Simulation summary

According to DFT-PBEsol, the Mg-Ni-Cu compound Mg2NiCu3 (R-3m) (fixed Mg2IrCu3 cell) has a DOS within ~0.2 eV of EF of 0.333 states/eV per atom, a direction-averaged Drude plasma frequency of 4.955 eV, a Drude plasma frequency for light polarized in the basal plane of 5.599 eV, an unscreened plasma frequency along c of 3.308 eV, a direction-averaged resistivity scaling figure of merit (ρ0λ) of 13.74 10⁻¹⁶ Ω m² and a ρλ figure of merit for basal-plane transport of 11.09 10⁻¹⁶ Ω m². According to DFT-PBEsol, MoVC (Cmmm) has a DOS within ~0.2 eV of EF of 0.709 states/eV per atom, a direction-averaged Drude plasma frequency of 4.452 eV and a direction-averaged resistivity scaling figure of merit (ρ0λ) of 9.319 10⁻¹⁶ Ω m². According to TM, the Fe-Cu-Al compound Fe2CuAl3 (P4/mmm) (+1.5% strain along [110], no Poisson relaxation) has a DOS within ~0.2 eV of EF of 0.796 states/eV per atom and a maximum local spin moment of 0.052 μ_B. At the DFT (LDA) level, MnInSn (I4mm) shows a DOS within ~0.2 eV of EF of 0.768 states/eV per atom, a Fermi velocity averaged over the Fermi surface of 4.308 10⁵ m/s, a spin polarization ratio near the Fermi energy of -30.48 % and a maximum local spin moment of 3.105 μ_B. At the AM05+SOC level, Ta (Im-3m) (-1.2% uniaxial strain along [111]) shows a DOS within ~0.2 eV of EF of 1.364 states/eV per atom, a Fermi velocity averaged over the Fermi surface of 5.920 10⁵ m/s, an E_strain of 1.320 meV per atom and a uniaxial tensile stress (negative in compression) of -2.081 GPa. At the DFT-HSE06 level, Mg3Y3PtSi2 (magnesium yttrium platinum silicide) (P-62m) shows a DOS within ~0.2 eV of EF of 0.242 states/eV per atom. According to DFT-PBEsol, RuB2-type OsB2 (ε_biax = +1% in the (001) plane) has a DOS within ~0.2 eV of EF of 0.210 states/eV per atom, a direction-averaged Drude plasma frequency of 4.477 eV, a direction-averaged resistivity scaling figure of merit (ρ0λ) of 15.64 10⁻¹⁶ Ω m², an E_strain of 3.850 meV per atom and an average in-plane stress (σxx + σyy)/2 (tensile > 0) of 6.611 GPa. At the TM level, Co2Zn2Ge (cobalt zinc germanide) (P-3m1) shows a DOS within ~0.2 eV of EF of 0.617 states/eV per atom. According to mBEEF, the Hf-Ni-Bi compound HfNiBi (F-43m) (ε_biax = +3% in the (110) plane) has a DOS within ~0.2 eV of EF of 0.581 states/eV per atom, a Fermi velocity averaged over the Fermi surface of 4.743 10⁵ m/s, an E_strain of 16.92 meV per atom and an average in-plane stress (σxx + σyy)/2 (tensile > 0) of 4.529 GPa. According to DFT-HSE06, the Pd-Au-In compound Pd4AuIn (C2/m) has a DOS within ~0.2 eV of EF of 0.293 states/eV per atom. According to rMS-RPBEl, K2NaZnF6 (Fm-3m) (remark: doubtful: the average over energy may be far from the value at the Fermi level itself, and can even change the other way) has a DOS within ~0.2 eV of EF of 0.884 states/eV per atom. At the HISS level, the Ca-Zn-La compound CaZn2La (Fm-3m) shows a DOS within ~0.2 eV of EF of 0.603 states/eV per atom.